Computed values

reaction Co(iPr-dad)2* → Co(iPr-dad)* + iPr-dad* on Al/Co-terminated CoAl(110), iPr-dad: 1,4-diisopropyl-1,4-diazabutadiene | rev-vdW-DF2 (remark: this method puts whole depositions too far uphill) | ΔEr (each adsorbed species calculated separately) -2.40 eV
amorphous oxide with a metal composition of In:Ga:Zn = 1:4:1, O atom (bonded to 1 In and 2 Ga; 3.90 Å from the defect) at an O vacancy (charge 0; the missing O was bonded to 1 In and 2 Ga; nearest metals Ga at 1.6 Å, Ga at 1.7 Å, In at 2.0 Å, Ga at 3.0 Å and Ga at 3.3 Å) | DFT (r2SCAN) (remark: such values missed their lab check; a learned potential made the glass; the sign means little, as η is near 1) | C_Q(¹⁷O) -2.23 MHz | EFG asymmetry parameter η 0.94
gas-phase dissociation MgCl(NHMe) → Mg(NHMe) + Cl | CCSD(T)//ωB97X-D3(BJ) (remark: not checked against measurements) | bond dissociation energy D_0 4.85 eV
Cl replacing Ru at the coincidence interface between RuAl(110) and Ti(0001), one solute atom per 1.26 nm², matched at 10:18 surface cells, rotated by 5.3°, Ti strained by -2.2% and -4.2% | RPBE (remark: the same calculation in r2SCAN missed its lab check; an idealized interface, with no sites tried inside the Ti; a lower structure may exist; a lower, rearranged form isn't counted; the conductor would break within itself first) | solute-induced change in the work of separation per solute atom in the Rice-Wang model, solute on the RuAl side after fracture (negative = embrittling) -3.31 eV
α-cristobalite SiO2(101) with 4.9 single silanols per nm², reaction O-Mg(C5H5)* + NH3 → O-Mg(NH2)* + CpH (co-reactant's ligand exchange; following O-H* + MgCp2 → O-Mg(C5H5)* + CpH; the grafted Mg is bonded to one O and one OH of the surface), 1.63 nm² cell | transition-state theory on rev-vdW-DF2//r2SCAN+rVV10 (remark: r2SCAN+rVV10 missed its lab check on barriers) | common logarithm of the rate constant in s⁻¹ for the adsorbed reactant to cross the barrier at 400 °C 4.4
loss of the cyclic CH2CHCHCHCHCH ligand from adsorbed Ru(cyclo-CH2CHCHCHCHCH) to the Ru(0001) surface, leaving Ru* | harmonic transition-state theory on RPBE//rev-vdW-DF2 (remark: the path may rise further; only an estimate, as no saddle converged) | 200 °C forward rate constant, log10(k/s⁻¹) 2.5 | 300 °C forward rate constant, log10(k/s⁻¹) 4.2 | 400 °C forward rate constant, log10(k/s⁻¹) 5.4 | common logarithm of the rate constant of the back reaction in s⁻¹ per site, at 300 °C and unit coverages 1.2
N occupying the oxygen site in a-InGaZnO4 cooled from the melt at 270 K/ps, at an O site originally bonded to Ga at 1.88 Å, In at 2.08 Å, Zn at 2.28 Å, In at 2.36 Å | DD-PBE0 (remark: a learned potential made the glass; not checked against measurements, and a related check on crystals missed; one site in one model; includes a lasting rearrangement of the glass) | (1+/1-) charge transition level below the CBM 1.61 eV | (1+/1-) charge transition level above the VBM 1.97 eV
a-In-Zn-O (cation ratio In:Zn = 1:3), O atom (neighbours Zn at 2.06 Å (which has 4 O), In at 2.11 Å (5 O), In at 2.25 Å (6 O), In at 2.33 Å (6 O), Zn at 2.50 Å (5 O); H at 2.30 Å; 2.3 Å from the defect) at interstitial H (charge 0; as H on metal; nearest metals Zn at 1.7 Å, Zn at 1.8 Å, Zn at 2.8 Å, Zn at 2.9 Å and In at 2.9 Å) | LAK on r2SCAN geometries (remark: a learned potential made the glass; the structure isn't a minimum in HSE06; this form is never the stable one in HSE06) | atomic s spin population ρs in the PAW sphere 0.005 electrons | l = 1 projected spin population in the atom's PAW augmentation sphere 0.094 electrons